We ran PBEsol on the (11-20) facet of ZnSiP2 (space group R3m) (d_slab = 3.8 Å) and found that its mean distance to the nearest neighbour is 2.199 Å, its distance between the film's outermost nuclei is 2.717 Å and its shortest distance between two atoms is 2.161 Å.

We ran PBE on V_Ge^{×} (site 1 of 9) in Ge3Si (space group Cm) (36-atom supercell) and found that its mean outward shift of the defect site's first shell of neighbours is -0.268 Å and its largest shift of a host atom is 0.406 Å.

When a 2D form of GaInS2 (space group R3m) (3 monolayers) is calculated with rev-vdW-DF2, the theoretical band gap is 1.01 eV.

We ran PBE on Hg2SeTe (space group P3m1) and found that its theoretical band gap is 0.00 eV.

When PtBaSb (space group P-6m2) is calculated with PBEsol, the volume is 29.0 Å³/atom.

We ran PBE+D3 on a sheet of Sb2S3 (space group R-3m) (1 layer) and found that its ionization energy is 6.02 eV.

When a sheet of brucite MgH2O2 (space group P-3m1) (3 layers) is calculated with PBE+D3(BJ), the electron affinity is 1.04 eV.

We ran PBE+D3 on Sb substituting for Si (site 3 of 3) in Sn2GeSi3N8 (space group Pm) (1 in 6) (remark: doubtful: it includes the strain energy of another functional's geometry) and found that its substitution energy is 5.39 eV.

We ran LDA on P_Te in CdI2-type TiTe2 (1 in every 18 substituted) and found that its density of states within about 0.4 eV of the Fermi level is 0.455 states/eV per atom.

We ran PBE on the (001) facet of B20 AlPt (space group P2_13) (d_slab = 9.8 Å) and found that its surface energy is 1.38 J/m2.

When the (11-20) facet of SnGe4SeTe4 (space group R3m) (d_slab = 8.4 Å) is calculated with TPSS, the theoretical smallest direct gap is 0.730 eV.

We ran LAK on Ga_i^{×} in GaInPAs (space group P1) (supercell size: 24 atoms, reference: pure elements) (remark: doubtful: it includes the strain energy of another functional's geometry) and found that its formation energy is 3.70 eV.

We ran PBE on V_Si^{×} in WGeSi (space group I4mm) (27-atom supercell) and found that its density of states within about 0.4 eV of the Fermi level is 0.348 states/eV per atom.

We ran r²SCAN on a film, in (001) orientation, of WSi2 (around 8 Å in thickness) and found that its work function is 4.61 eV.

When the (10-11) facet of heazlewoodite (Ni3S2) (d_slab = 8.1 Å) is calculated with r²SCAN (remark: doubtful: it includes the strain energy of another functional's geometry), the surface energy is 0.82 J/m2.

When Ni_Fe in filled skutterudite Fe4LaP12 (with 25% nickel) is calculated with optB88-vdW (remark: doubtful), the density of states within about 0.4 eV of the Fermi level is 0.224 states/eV per atom.